Calculated properties

LaY7O12(110) slab in C2/c, top layer YO2, then Y2O2, YO2 and O, from the bulk band edges; HSE; electron affinity 0.2 eV
InSiSe3 in P-31m, In vacancy; r2SCAN+rVV10 with HSE06 band edges (remark: further charges may be stable); transition level above valence band (+3/+1) 0.35 eV; transition level below conduction band (+3/+1) 1.29 eV; transition level above valence band (+1/-1) 0.70 eV; transition level below conduction band (+1/-1) 0.93 eV; transition level above valence band (-1/-2) 0.74 eV; transition level below conduction band (-1/-2) 0.89 eV
Aurivillius-phase Bi2W2O9 in Pbcn, carbon-for-oxygen substitution, Wyckoff 8d, x = 0.25, y = 0.01, z = 0.41; r2SCAN with HSE06 band edges (remark: further charges may be stable); transition level above valence band (+4/-2) 2.52 eV; transition level below conduction band (+4/-2) 1.04 eV
zinc blende GaAs, pair made of an arsenic-site vacancy and a selenium-for-arsenic substitution; r²SCAN (remark: the host may rearrange around Se_As–v_As(0); Se_As–v_As can rearrange into a lower defect); transition level above valence band (+2/0) 0.26 eV
β-WO3 in Pbcn, nitrogen-for-oxygen substitution, Wyckoff 8d, x = 0.22, y = 0.49, z = 0.01; r2SCAN with HSE06 band edges; zero phonon line (hole capture at charge -1) 1.46 eV; relaxation energy (hole capture at charge -1) 0.70 eV; mean phonon energy (hole capture at charge -1) 69 meV; lower bound on the Huang Rhys factor (hole capture at charge -1) 10.2; classical barrier to nonradiative capture (hole capture at charge -1) 0.20 eV; emission peak if radiative (hole capture at charge -1) 0.76 eV
Sc0.75Y0.25B12 in Fm-3m, random alloy; r²SCAN; volume 8 Å³ per atom
CaLu2O4(001) slab in Pnma, top layer O, then O and Ca, from the bulk band edges; r²SCAN; electron affinity 1.7 eV
Co2PdNb4Se12(100) slab in C2/m, top layer Se (out of NbSe), then half a layer of Se, Nb, Co, half a layer of Se, NbSe (out of NbSe2) and Se; r2SCAN+rVV10; work function 5.4 eV
B2 WMo in Pm-3m, (100) surface, ending in half a plane of Mo over W; r²SCAN; work function 2.9 eV
BaZn2(AsO4)2 in P2_1/c, chromium-for-zinc substitution, 4e position (0.08, 0.69, 0.06), grown under conditions most conducive to this defect; r2SCAN with HSE06 band edges (remark: further charges may be stable); formation energy with Fermi level at valence band top (charge +4) -2.77 eV; formation energy with Fermi level at valence band top (charge +3) -3.32 eV; formation energy with Fermi level at valence band top (charge +2) -3.25 eV; formation energy with Fermi level at valence band top (charge +1) -1.24 eV; formation energy with Fermi level at valence band top (charge 0) 2.29 eV; formation energy with Fermi level at valence band top (charge -1) 6.37 eV
Hf3Si2 in P4/mbm, gallium dissolved at low concentration; r²SCAN (remark: it replaces Si; with a chemical potential of -1.33 eV for the replaced atom); heat of solution from its element -0.55 eV
MgZnSn2As4(110) slab in I-4, top layer ZnSnAs2, then As, from the bulk band edges; HSE; electron affinity 4.5 eV
La10S19(100) slab in P4_2/n, top layer S, then La2S2; r²SCAN; outer atoms move out from slab middle (S) 0.21 Å
HfZrO4 in Pc, F on O's site next to Sc on Hf's site, an ordered alloy; PBE0; transition level above valence band (+1/0) 0.86 eV
Ga2GeO5(011) slab in Pnnm, top layer O, then GaO2, from the bulk band edges; HSE; electron affinity 4.2 eV
CuAu-ordered Ga0.5Al0.5N, oxygen-for-nitrogen substitution, Δμ at the growth limit of lowest defect ΔH_f; r2SCAN with HSE06 band edges (remark: further charges may be stable); formation energy with Fermi level in mid gap 0.29 eV
BaPdTeO6 in P312, palladium-on-tellurium antisite; r2SCAN with HSE06 band edges; unpaired electrons (charge +1) 1; unpaired electrons (charge 0) 2; unpaired electrons (charge -1) 1; unpaired electrons (charge -2) 0.00
PrTeCl in P4/nmm, (001) surface, ending in half a plane of Cl over Pr; r2SCAN+rVV10; outer atoms move out from slab middle (Cl) -0.17 Å
AgAsS(010) slab in Pnma, top layer half a layer of AgAsS, then AgAsS; r²SCAN; surface energy 0.5 J/m²
Sr7Zr(BO3)6 in R-3, dysprosium-for-strontium substitution, site 3a: 0 0 0; r2SCAN with HSE06 band edges (remark: further charges may be stable); unpaired electrons outside 4f shells (charge +1) 0.00; unpaired electrons outside 4f shells (charge 0) 1
BiSiTe3 in P-31m, Se on Te's site; r2SCAN+rVV10 with HSE06 band edges; transition level above valence band (0/-2) 1.17 eV; transition level below conduction band (0/-2) 0.01 eV
Ba2HfO4 in I4/mmm, Ba vacancy; HSE (remark: further charges may be stable); transition level above valence band (-1/-2) 0.84 eV; transition level below conduction band (-1/-2) 4.01 eV
baddeleyite-type HfO2, pair made of a calcium-for-hafnium substitution and a barium-for-hafnium substitution; HSE (remark: the host may rearrange around Ba_Hf–Ca_Hf(+1); a lower state of Ba_Hf–Ca_Hf(+1) may be missing; the host may rearrange around Ba_Hf–Ca_Hf(0)); transition level above valence band (+1/0) 0.84 eV; transition level below conduction band (+1/0) 4.85 eV
SrSnV2O8 in C2/c, tin-site vacancy, Δμ at the growth limit of lowest defect ΔH_f; r2SCAN with HSE06 band edges (remark: further charges may be stable); formation energy with Fermi level at valence band top (charge -4) 17.74 eV